| Formula | Symmetry | System | Theory | Remark | Result | experiment |
|---|---|---|---|---|---|---|
| an extra Co atom in hydrogenated amorphous silicon carbide (SiC:H) with 42% H | - | mean over cells' lowest sites | HSE06 on r2SCAN geometries | not checked against measurements; the glass is a bond-switching model; this method may prefer other sites | transition level above valence band (+1/0) 1.41 eV | - |
| Ge-I | - | substitutional Cr (Cr_Ge), spin magnetic moments of 3 and 4 μB in charge states -1 and -2, respectively | HISS | this level is far from its measurements; this method missed its lab check | transition level above valence band (-1/-2) 0.83 eV; transition level below conduction band (-1/-2) 0.23 eV | Ge (Fd-3m): defect level above the valence band 0.12 eV (for Cr, double acceptor, second ionization), defect level below the conduction band 0.364 eV (single crystal, for Cr, substitutional, acceptor, 2-/3-, apparent activation energy, DLTS) |
| 4H-SiC | P63mc | S on Si's site, on the quasi-cubic site of Si, net spin 1 μB at charge -1 and 0 μB at charge -2 | HISS | this method missed its lab check | transition level above valence band (-1/-2) 3.44 eV; transition level below conduction band (-1/-2) 0.25 eV | - |
| tetragonal HfO₂ | - | N at the O position (N_O) | r2SCAN with HSE06 band edges | the host's gap may be too narrow; this method missed its lab check | transition level above valence band (+1/-1) 2.25 eV; transition level below conduction band (+1/-1) 4.11 eV | - |
| S-site C in free-standing 1T-HfS₂ single layer | - | - | HSE06 hybrid DFT | such values missed their lab check | transition level above valence band (+2/+1) 0.38 eV; transition level below conduction band (+2/+1) 1.80 eV; transition level relative to the vacuum level (+2/+1) -6.68 eV | - |
| A-La₂O₃ | - | Gd at the La position (Gd_La) | HSE06 hybrid DFT | r2SCAN misplaces the host's 4f levels; the carriers may be the host's own; a charge may not be stable; the host's gap may be too narrow | transition level above valence band (+2/0) 0.92 eV; transition level below conduction band (+2/0) 4.35 eV | - |
| 4% biaxially tensile-strained free-standing ML 2H-WS₂ containing one S_W defect | - | - | r2SCAN+rVV10 | such values missed their lab check | transition level above valence band (+1/0) -0.43 eV; transition level below conduction band (+1/0) 1.44 eV; transition level relative to the vacuum level (+1/0) -6.12 eV; transition level above valence band (0/-1) 1.12 eV; transition level below conduction band (0/-1) -0.11 eV; transition level relative to the vacuum level (0/-1) -4.57 eV | - |
| diamond (C) | - | substitutional As (As_C), spin magnetic moments of 0 and 1 μB in charge states +1 and 0, respectively | DD-r2SCAN | - | transition level above valence band (+1/0) 5.25 eV; transition level below conduction band (+1/0) 0.33 eV | - |
| B-Ta2O5 | C2/c | interstitial Mo | G0W0 from r2SCAN + r2SCAN relaxation energies | a lower state may be missing; less sure for a partly filled d or f shell; an unsure finite-size correction; the host's gap is unsure; not converged with the cell's size; not checked against measurements | transition level above valence band (+6/+5) 1.79 eV | - |
| alpha-GaN | - | Ru at the Ga position (Ru_Ga), spin magnetic moments of 0 and 1 μB in charge states +1 and 0, respectively | DD-r2SCAN | - | transition level above valence band (+1/0) 2.57 eV; transition level below conduction band (+1/0) 1.12 eV | - |
| ordered Hf₀.₅Zr₀.₅O₂ | P2₁, no. 4 | Si in an interstitial position (Siᵢ), ordered alloy | r2SCAN with HSE06 band edges | a lower state may be missing; the host's gap may be too narrow; the guest may have taken a host atom's site | transition level above valence band (-2/-4) 4.92 eV; transition level below conduction band (-2/-4) 0.78 eV | - |
| zinc-blende BN | - | Ru in an interstitial position (Ruᵢ) | HSE06 hybrid DFT | a lower state may be missing; not converged with the cell's size; less sure for a partly filled d or f shell; the host's gap may be too narrow; this method missed its lab check | transition level above valence band (0/-1) 4.64 eV; transition level below conduction band (0/-1) 1.15 eV; transition level above valence band (-1/-2) 5.29 eV; transition level below conduction band (-1/-2) 0.50 eV | - |
| in-plane W_Se + V_Se pair in a suspended 2H-WSe₂ monolayer | - | - | HSE06 hybrid DFT | such values missed their lab check | transition level above valence band (+2/+1) -0.47 eV; transition level below conduction band (+2/+1) 2.54 eV; transition level relative to the vacuum level (+2/+1) -5.94 eV; transition level above valence band (+1/0) 0.36 eV; transition level below conduction band (+1/0) 1.71 eV; transition level relative to the vacuum level (+1/0) -5.11 eV | - |
| Si₂CN₄ | Aea2, no. 41 | F in an interstitial position (Fᵢ) | G0W0 from r2SCAN + r2SCAN relaxation energies | a lower state may be missing; the guest may have taken a host atom's site; the host's gap may be too narrow; not converged with the cell's size; not checked against measurements | transition level above valence band (0/-1) 1.60 eV | - |
| tetragonal BaTiO3 | P4mm | N on O's site, on the 2c site with 2 Ti neighbours at a mean 1.99 Å | r2SCAN with HSE06 band edges | the perfect host is probably unstable at 0 K; a charge may not be stable; the host's gap is unsure; this method missed its lab check | transition level above valence band (+4/+3) 1.06 eV; transition level below conduction band (+4/+3) 2.24 eV; transition level above valence band (+3/+2) 1.18 eV; transition level below conduction band (+3/+2) 2.13 eV | - |
| alpha-Al₂O₃ | - | vacancy–vacancy complex (v_O–v_O), most favourable atomic arrangement for each defect charge | r2SCAN meta-GGA | not checked against measurements | transition level above valence band (+2/+1) 2.90 eV; pressure coefficient of the transition level's height above the valence band (+2/+1) -19 meV/GPa; pressure coefficient of the transition level's depth below the conduction band (+2/+1) 69 meV/GPa | - |
| interstitial O in amorphous InGaZnO4 | - | at a site where it rests at charge 0 as a peroxide ion, with O bonded to In at 2.15 Å, Ga at 2.20 Å, In at 2.30 Å, and O bonded to Ga at 1.95 Å, Zn at 2.13 Å | r2SCAN meta-GGA | a learned potential made the glass; not checked against measurements, and a related check on crystals missed; one site in one model; includes a lasting rearrangement of the glass | transition level above valence band (0/-2) 0.68 eV | - |
| c-Si | - | substitutional Mg (Mg_Si), spin magnetic moments of 2 and 1 μB in charge states 0 and -1, respectively | DD-r2SCAN | the spin is unsure | transition level above valence band (0/-1) 0.45 eV; transition level below conduction band (0/-1) 0.69 eV | - |
| monoclinic ZrO2 | P21/c | Ru on Zr's site, net spin 1 μB at charge -1 and 0 μB at charge -2 | HISS | this method missed its lab check | transition level above valence band (-1/-2) 4.60 eV; transition level below conduction band (-1/-2) 1.54 eV | - |
| vacancy of Se beside a vacancy of Se across the layer in free-standing monolayer SnSe (puckered) | - | - | r2SCAN+rVV10 | an unsure charge correction; such values missed their lab check | transition level above valence band (+2/0) 0.26 eV; transition level below conduction band (+2/0) 1.13 eV; transition level relative to the vacuum level (+2/0) -4.40 eV | - |
| 4% biaxially tensile-strained free-standing ML 2H-MoS₂ containing one Nb_Mo defect | - | - | HSE06 hybrid DFT | such values missed their lab check | transition level above valence band (+1/0) -0.23 eV; transition level below conduction band (+1/0) 1.52 eV; transition level relative to the vacuum level (+1/0) -6.39 eV; transition level above valence band (0/-1) 0.54 eV; transition level below conduction band (0/-1) 0.75 eV; transition level relative to the vacuum level (0/-1) -5.61 eV | - |
| wurtzite AlN | P63mc | Hf on Al's site | DD-RSH-CAM | spin-orbit coupling matters here, and is left out; less sure for a partly filled d or f shell; a lower state may be missing; a charge may not be stable; this method missed its lab check | transition level above valence band (0/-1) 6.21 eV; transition level below conduction band (0/-1) 0.18 eV | - |
| β-Si₃N₄ | P6₃/m, no. 176 | As in an interstitial position (Asᵢ) | r2SCAN with HSE06 band edges | a lower state may be missing; the host's gap may be too narrow | transition level above valence band (+2/+1) 1.80 eV; transition level below conduction band (+2/+1) 3.97 eV; transition level above valence band (+1/0) 2.87 eV; transition level below conduction band (+1/0) 2.90 eV; transition level above valence band (0/-1) 3.35 eV; transition level below conduction band (0/-1) 2.42 eV | - |
| Ru_i in a-SiCN:H ([H] = 21 at.%) | - | mean over the most stable site of each cell | DD-PBE0 on r2SCAN geometries | not checked against measurements; the glass is a bond-switching model; charge or spin leaves the guest in some cells; the guest binds to a flaw of the glass in some cells; this method may prefer other sites | transition level above valence band (+3/+2) 0.32 eV | - |
| bixbyite In₂O₃ | Ia3̄, no. 206 | Ag in an interstitial position (Agᵢ) | r2SCAN with HSE06 band edges | a lower state may be missing; less sure for a partly filled d or f shell; the host's gap may be too narrow | transition level above valence band (+2/+1) 0.89 eV; transition level below conduction band (+2/+1) 1.72 eV | - |
| zincite (ZnO) | - | vacancy–Si complex (v_Zn–Si_Zn), most favourable atomic arrangement for each defect charge | DD-r2SCAN | not checked against measurements | transition level above valence band (+1/0) 1.04 eV; pressure coefficient of the transition level's height above the valence band (+1/0) -18 meV/GPa; pressure coefficient of the transition level's depth below the conduction band (+1/0) 34 meV/GPa | - |
| Cu-for-Mo substitution in a freestanding 2H-phase MoTe₂ monolayer | - | - | dielectric-dependent range-separated hybrid r2SCAN | such values missed their lab check | transition level above valence band (+2/+1) -0.14 eV; transition level below conduction band (+2/+1) 2.05 eV; transition level relative to the vacuum level (+2/+1) -5.54 eV; transition level above valence band (+1/0) 0.56 eV; transition level below conduction band (+1/0) 1.34 eV; transition level relative to the vacuum level (+1/0) -4.84 eV | - |
| ordered Ga₀.₁₂₅Al₀.₈₇₅N | Cm, no. 8 | Pt at the Al position (Pt_Al), alloy with ordered site occupancy, 2a crystallographic site with 4 adjacent nitrogen atoms, 1.90 Å away on average | r2SCAN with HSE06 band edges | spin-orbit coupling matters here, and is left out; less sure for a partly filled d or f shell; a charge may not be stable; an unsure finite-size correction; the host's gap may be too narrow | transition level above valence band (+3/+2) 0.10 eV; transition level below conduction band (+3/+2) 5.12 eV | - |
| α-quartz SiO2 | P3221 | As on Si's site next to F on O's site, in its lowest form at each charge | HSE06 hybrid DFT | not checked against measurements | transition level above valence band (0/-2) 6.99 eV | - |
| α-GeTe | - | Ti at the Ge position (Ti_Ge) | DD-RSH-CAM | spin-orbit coupling matters here, and is left out; less sure for a partly filled d or f shell; a charge may not be stable; this method missed its lab check | transition level above valence band (+1/0) 0.06 eV; transition level below conduction band (+1/0) 0.49 eV | - |
| nitrogen substituting for oxygen in amorphous Ga₂O₃ | - | O site, originally CN = 3 with r(O–Ga) = 1.86, 1.89, 1.96 Å | r2SCAN meta-GGA | a learned potential made the glass; not checked against measurements, and a related check on crystals missed; one site in one model | transition level above valence band (+1/-1) 0.82 eV | - |
| chromium interstitial embedded in the layer of an unsupported 2H-MoSe₂ monolayer | - | - | dielectric-dependent range-separated hybrid r2SCAN | the same atoms are lower as another defect; such values missed their lab check | transition level above valence band (+2/+1) 0.18 eV; transition level below conduction band (+2/+1) 2.25 eV; transition level relative to the vacuum level (+2/+1) -5.80 eV; transition level above valence band (+1/0) 1.07 eV; transition level below conduction band (+1/0) 1.37 eV; transition level relative to the vacuum level (+1/0) -4.92 eV | - |